Simulation summary

DFT (PBE) predicts that a neutral silicon vacancy (V(Si)) (next to 4 Si) in tetragonal Si₃C (P4̄m2, No. 115) (supercell of 32 atoms) has a density of states within about 0.4 eV of the Fermi level of 0.098 states/eV per atom.
MS2 gives Sb substituting for Ge in Ca2SnGe2 (P4/mbm) (25% Sb) a density of states within about 0.4 eV of the Fermi level of 0.336 states/eV per atom.
DFT (PBEsol) predicts that cubic Co₄PdNiS₈ (F4̄3m, No. 216) has a density of states within about 0.4 eV of the Fermi level of 0.536 states/eV per atom and an energy of mixing from NiCo2S4 and PdCo2S4 in the I41/amd structure of 7.663 meV/atom.
DFT (PBE) predicts that Ga4Sb3P (P-43m) has a density of states within about 0.4 eV of the Fermi level of 0.041 states/eV per atom and an energy of mixing from GaSb and GaP in the F-43m structure of 45.65 meV/atom.
DFT (PBEsol) gives substitutional indium on the gold site (In(Au)) in rhombohedral Sn₃CuAu₂ (R3̄c, No. 167) (25% In doping) a density of states within about 0.4 eV of the Fermi level of 0.387 states/eV per atom.
DFT (PBE) predicts that trigonal HgGeN₂ (P3m1, No. 156) has a density of states within about 0.4 eV of the Fermi level of 0.188 states/eV per atom.
LAK gives a neutral Co vacancy (4-fold site) in Hf4Co7Ge6 (Im-3m) (34-atom cell) a density of states within about 0.4 eV of the Fermi level of 0.449 states/eV per atom.
DFT-LDA predicts that the neutral nitrogen self-interstitial (Nᵢ) in rhombohedral Ga₂NP (R3m, No. 160) (supercell of 28 atoms) (remark: doubtful) has a density of states within about 0.4 eV of the Fermi level of 0.167 states/eV per atom.
GFN1-xTB (tight binding) predicts that substitutional antimony on the sulfur site (Sb(S)) (site 1 of 4) in hexagonal MoWNb₂S₈ (P6̄m2, No. 187) (1-in-24 replacement) (remark: doubtful: it relaxed to a cell whose proportions differ from the given one's by over 8%) has a density of states within about 0.4 eV of the Fermi level of 0.592 states/eV per atom.
LAK predicts that C49 HfSi₂ has a density of states within about 0.4 eV of the Fermi level of 0.220 states/eV per atom.
rev-vdW-DF2 predicts that substitutional sulfur on the tellurium site (S(Te)) in trigonal PtZrSe₃Te (P3m1, No. 156) (1-in-4 replacement) has a density of states within about 0.4 eV of the Fermi level of 0.208 states/eV per atom.
DFT-LDA predicts that cubic HgNaH₃ (Pm3̄m, No. 221) has a density of states within about 0.4 eV of the Fermi level of 0.110 states/eV per atom.
DFT (PBEsol) predicts that trigonal Nb₃C₂I (P3̄m1, No. 164) has a density of states within about 0.4 eV of the Fermi level of 0.466 states/eV per atom.
WC predicts that cubic ZnNi₂Ge (Fm3̄m, No. 225) has a density of states within about 0.4 eV of the Fermi level of 0.531 states/eV per atom.
DFT-LDA predicts that substitutional indium on the aluminum site (In(Al)) (site 1 of 4) in monoclinic Al₄ZrNa (Pm, No. 6) (1-in-16 replacement) has a density of states within about 0.4 eV of the Fermi level of 0.473 states/eV per atom.
DFT (PBE) predicts that trigonal TaSi₅C₆ (P3m1, No. 156) has a density of states within about 0.4 eV of the Fermi level of 0.179 states/eV per atom.
DFT (PBEsol) gives neutral platinum on the gallium site (Pt(Ga)) (5-fold site) in tetragonal Ga₃PtY (I4̄m2, No. 119) (supercell of 25 atoms) a density of states within about 0.4 eV of the Fermi level of 0.433 states/eV per atom.
r2SCAN+SOC gives hexagonal MoZrSe₄ (P6̄m2, No. 187) a density of states within about 0.4 eV of the Fermi level of 0.188 states/eV per atom.
DFT (PBE) gives substitutional antimony on the silicon site (Sb(Si)) in hexagonal Ru₃LaSi₂ (P6/mmm, No. 191) (16.7% Sb doping) a density of states within about 0.4 eV of the Fermi level of 0.739 states/eV per atom.
r2SCAN meta-GGA gives a neutral platinum vacancy (V(Pt)) (site 1 of 3) in monoclinic Pt₃TiSi₄ (Pm, No. 6) (supercell of 32 atoms) a density of states within about 0.4 eV of the Fermi level of 0.424 states/eV per atom.
r2SCAN meta-GGA gives substitutional silicon on the germanium site (Si(Ge)) in orthorhombic Ni₂Ge (Pnma, No. 62) (25% Si doping) a density of states within about 0.4 eV of the Fermi level of 0.442 states/eV per atom.
r2SCAN meta-GGA gives ZrTiN2 (Cmmm) a density of states within about 0.4 eV of the Fermi level of 0.393 states/eV per atom.
DFT-LDA predicts that O substituting for N in Sc3LaN (Pm-3m) (14.3% O) has a density of states within about 0.4 eV of the Fermi level of 1.077 states/eV per atom.
r2SCAN meta-GGA gives substitutional zirconium on the hafnium site (Zr(Hf)) in trigonal AlNbHfC (P3̄m1, No. 164) (1-in-8 replacement) a density of states within about 0.4 eV of the Fermi level of 0.329 states/eV per atom.
r2SCAN meta-GGA gives substitutional germanium on the aluminum site (Ge(Al)) (site 1 of 3) in monoclinic Al₅Ni (C2/m, No. 12) (+4.5% (001) biaxial strain ({111} of the parent cubic lattice), 20% Ge-doped) a density of states within about 0.4 eV of the Fermi level of 0.402 states/eV per atom.
r2SCAN+rVV10 predicts that substitutional antimony on the germanium site (Sb(Ge)) (site 3 of 5) in monoclinic WGeSi (Cm, No. 8) (20% Sb doping) has a density of states within about 0.4 eV of the Fermi level of 0.189 states/eV per atom.
DFT (PBEsol) gives a neutral titanium vacancy (V(Ti)) in hexagonal Ti₂BSn (P6₃/mmc, No. 194) (supercell of 32 atoms) a density of states within about 0.4 eV of the Fermi level of 0.529 states/eV per atom.
optB88-vdW gives Si7C (C2/m) a density of states within about 0.4 eV of the Fermi level of 0.082 states/eV per atom.
DFT-LDA predicts that a nanosheet of Nb₂PdS₆ has a density of states within about 0.4 eV of the Fermi level of 0.168 states/eV per atom.
DFT-LDA predicts that Bi substituting for Sn in ε-Cu3Sn (Pmmn) (25% Bi) has a density of states within about 0.4 eV of the Fermi level of 0.255 states/eV per atom.
r2SCAN meta-GGA gives GaAlNSb (P2221) a density of states within about 0.4 eV of the Fermi level of 0.372 states/eV per atom and a highest zone-centre vibration of the computed cell of 639.3 cm⁻¹.
SCAN predicts that a neutral P vacancy (next to 6 Os and 3 Ti) in TiOsP (P31m) (27-atom cell) has a density of states within about 0.4 eV of the Fermi level of 0.464 states/eV per atom.